First-principles data

According to DFT (r2SCAN), ordered GeS0.375Se0.25Te0.375 (C2/m) has an enthalpy of formation of -0.07 eV atom⁻¹.
According to DFT-LDA, InVP2Cl2 (Pm) has a maximum atom-resolved spin moment of 2.095 μ_B.
At the DFT-LDA level, ordered Sn0.25Ge0.25Si0.5O2 (P2/m) shows a harmonic mean of the directional hole effective masses of 1.317 m0.
According to optB88-vdW, HfSnTe4 (I-4) (-2.4% (001) biaxial strain) (remark: doubtful: the gap is so narrow that the bands may be inverted) has a CBM effective mass of 0.58 m0.
At the SevenNet-l3i5 (machine-learned potential) level, ordered Cd0.375Zn0.625S (P3m1) (+1% [1-100] uniaxial strain) shows a volume per atom of 22.5 A^3/atom.
At the SevenNet-0 (machine-learned potential) level, ordered In0.2Al0.8N (R3m) shows an arithmetic mean of the Voigt and Reuss shear moduli of 87.12 GPa, a polycrystalline Young's modulus (Hill) of 226.1 GPa, a C11 of 320.7 GPa, a C12 of 120.5 GPa, a C13 of 101.7 GPa and a C33 of 389.3 GPa.
At the r2SCAN+rVV10 level, BiFeO3 (R3c) (P = 5 GPa) shows a speed of sound (shear waves, polycrystal) of 2.485 km/s and a Debye characteristic temperature from elastic data of 365.1 K.
According to DFT (PBEsol), InGaSb2 (P3m1) has a lowest Γ-point phonon frequency excluding acoustic modes (imaginary reported as negative) of 30.55 cm^-1.
At the HSE06@PBE level, monoclinic CsHSO4 (-1% (100) biaxial strain) shows a calculated bandgap of 7.22 eV.
According to AM05, LaAlGe (I4_1md) has an enthalpy of formation of -0.72 eV atom⁻¹.
According to DFT (r2SCAN), ordered TaW0.5Mo0.5Si4 (Cmm2) has an electronic density of states near the Fermi level (within about 0.4 eV) of 0.229 states/eV per atom.
At the PET-OMat-S (machine-learned potential) level, Ga2AlBN4 (Pm) shows an enthalpy of formation of -0.74 eV atom⁻¹.
At the DFT (r2SCAN) level, thortveitite-type Mn2P2O7 (C2/m) (+1% biaxial strain in the (100) plane) shows a calculated bandgap of 2.88 eV.
At the DFT-LDA level, Na2Sb2O3S3 (R3) shows an electronic density of states near the Fermi level (within about 0.2 eV) of 0.158 states/eV per atom.
According to DFT-LDA, Y4As2O3 (P-6m2) has a calculated bandgap of 0.00 eV.
According to PET-MAD-S 1.6 (machine-learned potential), RbBr2Cl (P4/mmm) (remark: without LO-TO splitting) has an ω_max(Γ) of 266 cm^-1.